a wurtzite Al₀.₆₇Sc₀.₃₃N(0001) film sandwiched between Si-terminated CoSi₂(111) electrodes under short-circuit conditions (8 cation planes thick, ordered alloy with zigzag chains of the rarer cation, fluorite-type CoSi2 strained to fit the film, abrupt single-domain model, at the interface that the polarization points away from) was studied in r2SCAN+rVV10 (remark: not checked against measurements; an electrode reconstructed), where its areal density of contacts from the film's Al to the electrode's Si equals 3.6 per nm², its shortest length of contacts from the film's Al to the electrode's Si equals 2.55 Å, its mean length of contacts from the film's Al to the electrode's Si equals 2.68 Å, its areal density of contacts from the film's Sc to the electrode's Co equals 4.8 per nm², its shortest length of contacts from the film's Sc to the electrode's Co equals 2.73 Å and its mean length of contacts from the film's Sc to the electrode's Co equals 3.00 Å.
Within r2SCAN+rVV10, a wurtzite Al₀.₇₅Sc₀.₂₅N(0001) film sandwiched between Si-terminated CoSi₂(111) electrodes under short-circuit conditions (8 cation planes thick, ordered alloy with zigzag chains of the rarer cation, fluorite-type CoSi2 strained to fit the film, abrupt single-domain model, at the interface that the polarization points toward) (remark: not checked against measurements; an electrode reconstructed) is found to have an areal density of contacts from the film's Al to the electrode's Si of 8.4 per nm², a shortest length of contacts from the film's Al to the electrode's Si of 2.55 Å, a mean length of contacts from the film's Al to the electrode's Si of 2.60 Å, an areal density of contacts from the film's Sc to the electrode's Si of 8.4 per nm², a shortest length of contacts from the film's Sc to the electrode's Si of 2.91 Å and a mean length of contacts from the film's Sc to the electrode's Si of 2.95 Å.
Within r2SCAN+rVV10, a wurtzite Al₀.₆₇Sc₀.₃₃N(0001) film sandwiched between Si-terminated NiSi₂(111) electrodes under short-circuit conditions (8 cation planes thick, ordered alloy with zigzag chains of the rarer cation, fluorite-type NiSi2 strained to fit the film, abrupt single-domain model, at the interface that the polarization points toward) (remark: not checked against measurements) is found to have an areal density of contacts from the film's Al to the electrode's Si of 7.2 per nm², a shortest length of contacts from the film's Al to the electrode's Si of 2.62 Å, a mean length of contacts from the film's Al to the electrode's Si of 2.65 Å, an areal density of contacts from the film's Sc to the electrode's Si of 8.4 per nm², a shortest length of contacts from the film's Sc to the electrode's Si of 2.73 Å and a mean length of contacts from the film's Sc to the electrode's Si of 3.03 Å.